Al₂O₁₂W₃ [#60] by r²SCAN -> bulk modulus 54 GPa
OsSSb [#43] by r²SCAN+rVV10 -> bulk modulus 165 GPa
C₂Nb₂Zr [#71] by r²SCAN -> bulk modulus 204 GPa
AlFe₃Ti₂ [#194] by r²SCAN -> bulk modulus 140 GPa
B₇Pd₃₆ [#5] by r²SCAN -> bulk modulus 173 GPa
GaRbSe₂ [#15] by r²SCAN -> bulk modulus 26 GPa
F₇GaNi [#2] by r²SCAN+rVV10 -> bulk modulus 43 GPa
GaHfTe [#129] by PBEsol -> bulk modulus 101 GPa
CrN₇Ni₂Th₄ [#71] by r²SCAN+rVV10 -> bulk modulus 209 GPa
Mo₂Tc₃Ti₄ [#164] by r²SCAN -> bulk modulus 208 GPa
AuMn₂Te₆ [#58] by r²SCAN -> bulk modulus 33 GPa
Fe4Co3Ir [Im-3m] by r²SCAN -> bulk modulus 203 GPa
CaK₃Mn₄O₁₆SrY₃ [#8] by r²SCAN -> bulk modulus 116 GPa
La3Sb5O12 [I-43m] by r²SCAN -> bulk modulus 58 GPa
AsLaSe₃Sr₃ [#217] by r²SCAN+rVV10 -> bulk modulus 51 GPa
KNaCaTaAs3 [Pnma] by r²SCAN -> bulk modulus 35 GPa
W2B2C [P63/mmc] by r²SCAN -> bulk modulus 357 GPa
CN₄Sc₃ThZr [#8] by r²SCAN -> bulk modulus 188 GPa
As₁₇H₉S₁₉ [#1] by r²SCAN+rVV10 -> bulk modulus 10 GPa
HfSiV [#62] by PBEsol -> bulk modulus 175 GPa
Ba2Pd3Ge [R-3m] by r²SCAN -> bulk modulus 73 GPa
BaPdSe [#198] by r²SCAN -> bulk modulus 49 GPa
BeSe₂Zn [#122] by r²SCAN+rVV10 -> bulk modulus 74 GPa
FeNiPt [Pnma] by r²SCAN -> bulk modulus 215 GPa